Calculated properties

- Ca₂Ni₃RhSb₄ (C222), Pd_Ni defect (4-fold site), 1 in every 9 substituted: OFR2 (remark: doubtful: it includes the strain energy of another functional's geometry) substitution energy -0.74 eV
- GaAl2Sb3 (P2), Pb substituting for Ga, 1 in 4: PBEsol substitution energy 1.06 eV